First-principles data

Compound, Space group, Case, Theory, Remark, Result
amorphous InGaZnO4, -, "O atom (of a hydroxyl; neighbours Ga at 2.15 Å (which has 3 O), In at 2.30 Å (5 O), In at 2.40 Å (6 O); H at 0.973 Å; 0.97 Å from the defect) at interstitial H (charge -1; as a hydroxyl; nearest metals In at 2.5 Å, Ga at 2.6 Å, Ga at 2.7 Å, In at 2.8 Å and Ga at 2.9 Å)", r2SCAN, "not checked against measurements; a learned potential made the glass; metals trap two of the electrons, and in HSE06 such forms are almost never as stable as charge +1; without the cell's charged background, about 0.2 eV higher per unit of positive charge; with the core hole its sign may differ", "initial-state chemical shift of the O 1s binding energy from its mean in the defect-free film 1.20 eV; O 1s BE shift (initial state only, same atom, defective minus pristine) 1.30 eV"
electron-attachment-induced C2H4 loss from gas-phase W(C2H4)(CO)4 giving W(CO)4⁻, -, -, PBE0-D3(BJ)//ωB97X-D3(BJ), not checked against measurements, reaction threshold energy from thermochemistry at 0 K -0.22 eV
adsorbed CH3 on the (10-15) surface of ruthenium, -, simulation cell of 1.35 nm² in the surface plane, rev-vdW-DF2, -, "work function at a coverage of 10.3 per nm² 4.19 eV; Δq_Bader per adsorbate (mean, negative for electron gain) at 10.3 nm⁻² -0.28 e; work function at a coverage of 11.1 per nm² 4.50 eV; Δq_Bader per adsorbate (mean, negative for electron gain) at 11.1 nm⁻² -0.26 e"
organosilicate glass (SiCOH) with 25% of its bridges as Si-CH2-Si (Si32C16O48H32 model), -, "reaction Si-O + H2O → Si-OH + H-O of one molecule with one Si-O bond, attack at the Si of one SiO2C2 unit, 1.64 Å bond taken as typical, leaving O shared by 2 Si with a bridging angle of 131°", r²SCAN+rVV10, the glass is a bond-switching model, zero-point correction ΔE_ZPE for the intact molecule adjacent to the bond before reaction (vs. isolated molecule and pristine glass) 0.10 eV; change in zero-point energy on reaction (from the free molecule and the empty glass) 0.09 eV
a-Al2O3 slab with 7.2 surface OH per nm², -, "MoO2Cl2 adsorbed on a full inhibitor layer of butylphosphonic acid (bound by BuPO3H2 + OH* → PC4H10O3* + H2O; 5.4 per nm²), lateral cell area: 1.11 nm²", ωB97M-V//r²SCAN+rVV10, not checked against measurements; one patch of a glass that a learned potential made; the reference layer relaxed to a lower form; the slab has a lower form, "adsorption energy for molecular (undissociated) adsorption, negative if favourable -0.52 eV"
amorphous ZrO2, -, "one Ne atom, at one cell's lowest site, centred 2.38 Å from the nearest atom of the undisturbed glass, closest contact Ne to Zr 2.52 Å, at rest", r²SCAN+rVV10, a learned potential made the glass, highest harmonic frequency of the guest (host atoms fixed) 250 cm-1; 2nd highest guest harmonic frequency in the frozen-host approximation 200 cm-1; harmonic wavenumber ν̃ of the 3rd highest guest mode in a rigid glass matrix 160 cm-1
missing O atom near the interface of an Al2O3 film on Al0.25Ga0.75N(0001), -, "1.1 Å into the amorphous Al2O3 from interface 2, the N face, (000-1), of Al0.25Ga0.75N against Al2O3, total charge +1, reaction: H in the O vacancy → the vacancy + H on a nearby anion", HSE06, one path at one site in one model; the products have a lower arrangement; not checked against measurements, "activation energy for the reverse reaction, E_a,r 0.88 eV; energy of reaction (final minus initial state) 1.28 eV"
"otherwise clean Si(001)-2×1, with its top layer of Ge", -, "reaction GeH3* → GeH2* + H* (decomposition of an adsorbed fragment; the group's H moves to a surface Ge atom that is three or more bonds from its site, and its Ge atom bonds to a surface Ge atom that is two bonds from its site) at the two atoms of one dimer (Ge-GeH3 and Ge-H), 2.36 nm² cell", r²SCAN+rVV10, "this method missed its lab check on barriers; a state with two lone dangling bonds may have a lower, spin-polarized form", reaction barrier 1.17 eV; backward reaction barrier 1.26 eV
substitutional H at the Ni site 0.3 Å below the Ni/Si-terminated NiSi(111) surface, -, "axes b < a < c, H sits at the side of the vacancy, whose formation is included", r²SCAN+rVV10 on rescaled rev-vdW-DF2 geometries, the same calculation in rev-vdW-DF2 missed its lab check on pure metals, "substitution energy (H taken from gaseous ½ H2, Ni returned to ferromagnetic solid Ni) 0.90 eV; solute segregation energy (zero at the corresponding site 4.0 Å deep, negative where this site is more stable) -1.61 eV"
amorphous 3:1:2 indium-gallium-zinc oxide, -, "O atom (bonded to 1 In, 1 Ga and 1 Zn at 1.92 to 2.05 Å), non-defective cell, melt-quench realization 5", r²SCAN with semicore states, such values missed their lab check; a learned potential made the glass, ¹⁷O quadrupolar coupling constant C_Q 4.46 MHz
thermal atomic layer deposition of Mo on Mo(110) using Mo((CH3)3CN)2Cl2 followed by H2O2, -, "doses: 10 Pa for 2 s then 100 Pa for 10 s, with 5 s purges", a mean-field microkinetic model on r²SCAN+rVV10//rev-vdW-DF2 (worse than guessing on published processes), "this model missed its lab check; the model has no sink for the precursor's carbon, so any that stays limits growth; saturation is unsure, as dense layers rebuild the surface; no growth of Mo, with solid MoO2 favoured; that may be false, as this functional puts deposition too far uphill", net Mo deposition per ALD cycle at 200 °C 0.00 atoms/nm²; net Mo deposition per ALD cycle at 300 °C 0.00 atoms/nm²; net Mo deposition per ALD cycle at 400 °C 0.00 atoms/nm²
polar o-HfO2 with 12.5% of the cations replaced by Y and 3.12% of the O sites left vacant as compensation, -, "zero stress, one Hf28Y4O62 SQS supercell, coherent switching, oxygen moving across the cation planes, Pbcm pathway", LDA, not checked against measurements, "polarization reversal barrier 177.4 meV per formula unit; reaction energy of polarization switching, E_final − E_initial, without dopant rearrangement 20.1 meV per formula unit; switched charge density along c divided by two (P_s) 70.9 μC/cm2"
"one Ni atom on free-standing monolayer 1H-MoSe2 with two Se vacancies, one in each face and as close as they can be", -, -, r²SCAN+rVV10, this method missed its lab check, "binding energy at the global-minimum site with respect to the free atom, positive if bound 3.89 eV; lowest-energy-site energy with respect to bulk nickel 0.95 eV; relative energy of the deepest site (zero: adatom on pristine sheet) -1.05 eV"
(21-32) twin boundary of MoP in its WC-type structure, -, -, RPBE, not checked against measurements, work of separation of the interface 2.13 J/m2
pristine cobalt (0001) substrate, -, "intact adsorbed EtOH, θ = 1.19 nm⁻²", r²SCAN on r²SCAN+rVV10 geometries, -, electron work function (EWF) with adsorbate 3.83 eV
one H substituting for O in amorphous In-Sn-Zn oxide (In:Sn:Zn = 1:1:1), -, "q = +1, d(H–Sn) = 1.89 Å, d(H–In) = 1.96, 2.36 Å, nearest H···O = 2.58 Å", r2SCAN, a learned potential made the glass; this method's wavenumbers just missed their lab check, frequency of the highest harmonic H mode 1403 cm-1; net charge on H by Bader partitioning -0.48 e
θ-NTa, "P-6m2, No. 187", substitutional Y impurity at the Ta site, PBEsol, not checked against measurements, ΔE_f at a hydrostatic volume change ΔV/V_0 = -1.5% 185 meV; ΔE_f at a hydrostatic volume change ΔV/V_0 = +1.5% -187 meV; ΔE_f at -2% biaxial strain in the (001) plane 466 meV; ΔE_f at +2% biaxial strain in the (001) plane -485 meV; formation energy relative to the unstrained crystal at -1% strain under [100] uniaxial stress 82 meV; formation energy relative to the unstrained crystal at +1% strain under [100] uniaxial stress -86 meV
surface reaction SiOH* → OH* + Si* on the Si-terminated Mo3Si(110) surface, -, -, optB88-vdW//rev-vdW-DF2, the same calculation in rev-vdW-DF2 missed its lab check, energy barrier for the surface reaction from the adsorbed initial state 0.48 eV
an isolated pair of neutral He and Nb atoms, -, "lowest electronic state found, spin-unrestricted", scalar-relativistic ωB97M-V, unlike r2SCAN's, excess of α over β electrons at an interatomic distance of 0.45 Å 1; excess of α over β electrons at an interatomic distance of 0.5 Å 1; excess of α over β electrons at an interatomic distance of 0.6 Å 1; excess of α over β electrons at an interatomic distance of 0.7 Å 1; excess of α over β electrons at an interatomic distance of 0.8 Å 1; excess of α over β electrons at an interatomic distance of 0.9 Å 1
P-4m2 Si3Ge doped with 1.5×10²¹ cm⁻³ Ga (4.17% of the Si sites), -, "ordered alloy, periodic array of neutral dopants, site beside 2 Si and 2 Ge, at the undoped r2SCAN lattice, site symmetry mm2, no spin-orbit coupling", r2SCAN, "the same calculation in HSE06 missed its lab check; another form is close in energy, and other methods may prefer it", calculated doping-induced change in the separation of the host-like conduction and valence band edges -0.092 eV
atomic selenium (one atom) on a free-standing pristine two-layer sheet of hexagonal SiO2, -, -, r²SCAN+rVV10, "not checked against measurements; roughly relaxed, and needn't be a minimum or a saddle", energy relative to the free atom (held at the neck of the widest channel) 0.82 eV
CSi, "P6_3mc, No. 186", "substitutional Sb on the Si site at the (4,1) stacking fault on the (0001) plane, 4H polytype, Zhdanov notation read toward the Si face, charge state +1, relative to its bulk h site on the lower-energy side of the polar fault", PBEsol on rescaled r²SCAN geometries (VASP), not checked against measurements; uncertain by about 0.005 eV from the potential step across the fault, segregation energy in a cubic-stacked layer 0.3 Å from the fault centre towards the cation face 0.116 eV; relative defect energy ΔE at a cubic (k) site 2.2 Å from the fault mid-plane towards the anion-polar face 0.047 eV; relative defect energy ΔE at a cubic (k) site 4.7 Å from the fault mid-plane towards the anion-polar face 0.021 eV
"silicon-rich a-SiN:H ([H] = 13 at.%, cell composition Si52N56H16)", -, "reaction Si-N + NH3 → Si-NH2 + H-N of one molecule with one Si-N bond, at one 1.75 Å bond picked for a low transition state, with the attacked Si bonded to 3 N and 1 Si, and the leaving N to 1 H and 2 Si at angles of 109° and 123° to the bond, with the molecule beside it, before it reacts", r²SCAN+rVV10, the glass is a bond-switching model, attacked-Si Bader charge 2.76 e; QTAIM charge of the leaving N atom -1.96 e; partial charge (Bader) on the molecule's N -1.36 e; net atomic charge of the transferred H from Bader analysis 0.45 e
Rh, Fm-3m, "free-standing 1.76 nm thick (111) film, 8 atomic layers, 300 K, current along [10-1]", PBEsol on rescaled r²SCAN geometries, not checked against measurements; the relaxation wasn't fully converged; functionals differ widely on its moments, ballistic electrical conductance per unit width with a rigid -0.2 eV shift of the Fermi level 45.9 G₀/nm; ballistic electrical conductance per unit width with a rigid -0.1 eV shift of the Fermi level 42.2 G₀/nm; ballistic electrical conductance per unit width with a rigid +0.1 eV shift of the Fermi level 42.3 G₀/nm; ballistic electrical conductance per unit width with a rigid +0.2 eV shift of the Fermi level 42.1 G₀/nm
"TiN(111) covered by 2/3 ML O + 1/3 ML OH, both on the N sites that continue the bulk lattice", -, "Hf atom (bonded to 4 F, and to O of the surface) of intact adsorbed HfF4, θ = 1.08 nm⁻²", r²SCAN on r²SCAN+rVV10 geometries, an idealized termination, "net Bader charge of the hafnium atom in the ground state 2.75 e; Bader charge on core-ionised Hf, counting the hole's positive charge 2.72 e; gain in QTAIM electron population of the adsorbate due to the core hole (exaggerates the charge transfer) 0.80"
wurtzite BeO, "P6_3mc, No. 186", "substitutional In impurity at the Be site, charge state -1, free-carrier scattering neglected, defect concentration 1 × 10²⁰ cm⁻³, directionally averaged", PBEsol (partly with r²SCAN force constants) + T-matrix and Boltzmann transport, "the same calculation in r2SCAN missed its lab check on dopants that give free carriers; the defect's scattering is probably a little low; from a small supercell, whose images affect the defect strongly", phonon thermal conductivity at 200 K 126 W m-1 K-1; phonon thermal conductivity at 400 K 96.4 W m-1 K-1; phonon thermal conductivity at 600 K 76.0 W m-1 K-1
amorphous 1:3:2 indium-gallium-zinc oxide, -, "Ga atom (neighbours O at 1.79, 1.84, 1.86 and 1.87 Å; nearest metal Ga at 2.90 Å), non-defective cell, melt-quench realization 2", HSE06 ΔSCF on r²SCAN geometries, not checked against measurements; a learned potential made the glass, "Ga 2p chemical shift in binding energy, referenced to the average of all Ga sites in the defect-free film 0.34 eV"
AlN, P63mc, "wurtzite structure, under a constant hydrostatic pressure of 8 GPa, in tension along [2-1-10], other stresses relaxed, stress and strain counted from the hydrostatic state", RPBE, -, true stress at 1% elongation 3.14 GPa; true stress at 2.5% elongation 7.54 GPa; true stress at 5% elongation 14.1 GPa; true stress at 7.5% elongation 19.8 GPa; true stress at 10% elongation 24.7 GPa; true stress at 12.5% elongation 28.4 GPa
"aqueous cleavage of the Si-H bond of SiH-H on an edge of a ten-atom cage cut from silicon and capped with H, as on a (100) face (a cluster model of silicon) by HF2⁻", -, "explicit solvation by 3 further H2O, 1 mol dm⁻³ etchant, by an associative mechanism", r²SCAN-D4/SMD//B3LYP-D4, this method missed its lab check; a structure keeps a stray imaginary mode; the vibrations don't confirm a saddle, "G_rel of the 1st TS (forming Si–F bond, 25 °C, zero at separated reactants) 107.7 kJ/mol"
SiO2 on Si(001), -, Si atom (bonded to 3 O at 1.61 to 1.62 Å and 1 Si at 2.32 Å; 1.4 Å from the defect's centre; 5.1 Å into the amorphous SiO2 from the interface) at an O vacancy (charge 0; 5.3 Å into the amorphous SiO2 from the interface) in a stack, r²SCAN ΔSCF on HSE06 geometries, atoms' shifts narrowly missed their lab check; one small model of the interface; the frozen core made Si's shifts 12% too large in test molecules, "E_B(Si 2p, with defect) − E_B(Si 2p, same atom without defect) -0.78 eV"
gaseous BCl2(NMe3), -, name: dichloro(trimethylamine)boron, B2GP-PLYP-D3(BJ)//ωB97X-D3(BJ), not checked against measurements, vertical IP 6.29 eV; first adiabatic ionization energy 5.09 eV; adiabatic electron affinity (anion is a weakly bound complex of fragments) -0.02 eV; anion vertical detachment energy (anion consists of loosely bound fragments) 2.20 eV
the reaction TiCpCl2* → TiCl2* + (Cp)* on Al-terminated Al3Ti(110), -, -, optB88-vdW//rev-vdW-DF2, this method puts whole depositions too far uphill, ΔE_rxn (species adsorbed separately) 0.78 eV